Calculated properties

Compound & Space group & System & Method & Remark & Result \\
\hline
α-Ga2O3 (R-3c) with Zr on 3.12% of the Ga sites (1.3×10²¹ cm⁻³) & - & periodic array of neutral dopants, at the undoped r2SCAN lattice, no spin-orbit coupling & r²SCAN & not checked against measurements & E$_{F}$ − E$_{C}$ (undoped host with the same number of electrons in jellium) 1.284 eV \\
Ti diffusion along the Σ7(321)[$\bar{1}$11] STGB in fcc Rh & - & - & RPBE & the same calculation in r2SCAN missed its lab check & excess energy of Ti on a substitutional site over the most favorable Ti configuration there 0.00 eV; relative energy of the substitutional Ti–vacancy pair on Rh sites, referenced to the most stable Ti state there 0.87 eV; relative energy of the Ti interstitial or interstitialcy, referenced to the most stable Ti state there 1.40 eV \\
BN & F$\bar{4}$3m, No. 216 & boron on the nitrogen site ($\mathrm{B_{N}}$), spin-polarized, total moment 0 μB at charge state +4 and 1 μB at charge state +3 & r²SCAN & one charge is never the lowest (negative U); an unsure charge correction & mass-weighted structural difference ΔQ = (Σ m$_{i}$ ΔR_i²)^½ between charge states +4 and +3 1.87 amu^½ Å; maximum ionic displacement between the +4 and +3 charge states 0.39 Å \\
gaseous MgCp(iPr)⁺ & - & doublet, cation of: (cyclopentadienyl)(isopropyl)magnesium & ωB97X-D3(BJ) & - & zero-point vibrational energy (ZPVE) 4.769 eV \\
Ti2AlC & P63/mmc & Pd migration by the interstitial mechanism & RPBE on r2SCAN geometries & not checked against measurements & barrier to migration parallel to the (001) plane 0.44 eV; upper-bound activation energy for migration in three dimensions 7.29 eV; dissolution energy of Pd at the rate-limiting saddle point (reference: bulk palladium) 0.28 eV \\
monoclinic HfO2 & P21/c & Ca on Hf's site next to Nb on Hf's site, charge -2, spin 1/2, about C1 symmetry, nucleus: O with 1 Hf at 1.98 Å, 1 Nb at 1.99 Å and 1 Ca at 2.33 Å, 1.99 Å from the atom with the most spin & DD-PBE0 on HSE06 geometries & - & ¹⁷O Fermi contact term 3.65 MHz; uniaxial hyperfine constant b of the oxygen-17 nucleus (A∥ = a + 2b) -5.41 MHz; Voronoi spin population of the atom 0.045 electrons \\
α-Ga2O3 (R-3c) with Al on 1.56% of the Ga sites (6.5×10²⁰ cm⁻³) & - & periodic array of neutral dopants, at the undoped r2SCAN lattice, no spin-orbit coupling & LAK on r2SCAN geometries & not checked against measurements & change in VBM energy due to doping, with the host atom cores as reference 0.005 eV; unfolded weight at the valence band edge E$_{v}$ 99 %; aluminum character of the valence band edge 0.0 %; dopant-induced CB edge shift (host-core reference) 0.018 eV; spectral weight P$_{Km}$(k) of the conduction band edge state 100 %; Al contribution to the conduction band minimum 0.3 % \\
amorphous In-Ga-Zn-O (In:Ga:Zn = 3:1:1) & - & In atom (bonded to 4 O; to 5 O without the defect; 2.28 Å from the defect) at an O vacancy (charge 0; the missing O was bonded to 2 In and 2 Zn; nearest metals Zn at 1.5 Å, In at 1.9 Å, In at 2.3 Å, Zn at 2.3 Å and Zn at 3.5 Å) & LAK on r2SCAN geometries & such values missed their lab check, which had only other elements; a learned potential made the glass; it may ionize in a larger cell & C_Q (e²qQ/h) of ¹¹⁵In -263 MHz \\
gaseous BMe2(dmp) & - & name: (3-dimethylaminopropyl)dimethylborane & binary-encounter-Bethe (BEB) theory on Hartree-Fock orbitals with an ωB97M-V threshold & not checked against measurements & ⟨σ$_{ion}$ v⟩ for Maxwellian electrons at kT_e = 2 eV 4.5e-16 m³/s; ⟨σ$_{ion}$ v⟩ for Maxwellian electrons at kT_e = 3 eV 3.9e-15 m³/s; ⟨σ$_{ion}$ v⟩ for Maxwellian electrons at kT_e = 5 eV 2.7e-14 m³/s; ⟨σ$_{ion}$ v⟩ for Maxwellian electrons at kT_e = 10 eV 1.5e-13 m³/s \\
gaseous In(tBu)3 & - & name: tris(tert-butyl)indium & G0W0@ωB97X-D3(BJ)//ωB97X-D3(BJ) & not checked against measurements & electron binding energy of occupied level 8, numbered downward from the highest with degenerate levels taken together 14.8 eV; electron binding energy of occupied level 9, numbered downward from the highest with degenerate levels taken together 15.2 eV; electron binding energy of occupied level 10, numbered downward from the highest with degenerate levels taken together 15.9 eV; electron binding energy of occupied level 11, numbered downward from the highest with degenerate levels taken together 17.6 eV; electron binding energy of occupied level 12, numbered downward from the highest with degenerate levels taken together 22.0 eV; electron binding energy of occupied level 13, numbered downward from the highest with degenerate levels taken together 22.0 eV \\
hydroxylated (001) surface of anatase TiO$_{2}$ with 4.7 terminal OH groups per nm² & - & C atom (in C2H5O; bonded to 3 H and C) of the adsorbed product of the step OH* + EtOH → OEt* + H2O, surface coverage 0.78 nm⁻² & r2SCAN on r2SCAN+rVV10 geometries & the real surface's full reconstruction is left out; the product may have lower forms & ground-state QTAIM charge of C 0.06 e; QTAIM charge of C in the presence of the core hole, including the hole's charge -1.11 e; adsorbate's uptake of Bader electrons in response to core ionisation (overstates the charge transfer) 0.15 \\
amorphous In-Ga-Zn oxide (In:Ga:Zn = 1:2:1) & - & Zn atom (neighbours O at 1.85, 1.86 and 1.89 Å; nearest metal Ga at 2.99 Å; 2.54 Å from the defect) at an O vacancy (charge +2; the missing O was bonded to 2 In, 1 Ga and 1 Zn; nearest metals In at 2.3 Å, In at 2.5 Å, Ga at 2.5 Å, Zn at 2.5 Å and In at 3.3 Å) & HSE06 on r2SCAN geometries & such values missed their lab check; a learned potential made the glass & ⁶⁷Zn NQCC (C_Q) 60.9 MHz; EFG tensor asymmetry 0.24 \\